OH-terminated α-cristobalite SiO2(101) (4.9 single Si-OH per nm²) after uptake of 0.6 HF per nm², 1.63 nm² supercell
functional: HSE06//r2SCAN+rVV10
VBM position of the slab on the absolute vacuum scale: -9.15 eV
lowest unoccupied state of the slab, referenced to the vacuum level: -1.50 eV

mixed H/Cl-terminated Si(100)-(2×1), made from the one-H-per-dimer-atom surface by replacing 3.4 H per nm² with Cl, 1.18 nm² supercell
functional: HSE06//r2SCAN+rVV10
remark: r2SCAN+rVV10 missed its lab check on level shifts
VBM position of the slab on the absolute vacuum scale: -6.18 eV
lowest unoccupied state of the slab, referenced to the vacuum level: -4.37 eV

bare β-Si3N4(10-10) slab, etch step *NH + HF(g) → F (on 1 Si) + *NH-H (HF splitting its H-F bond; once the site has reacted with 1 HF), cell area 1.32 nm²
functional: r2SCAN+rVV10
remark: the surface is metastable, as it has a lower form
vacuum-aligned HOMO level of the starting slab: -5.10 eV
E_LUMO (slab, before reaction, vs. vacuum): -3.29 eV
Δμ_⊥ per cell (initial surface → TS, outward positive): 0.08 e Å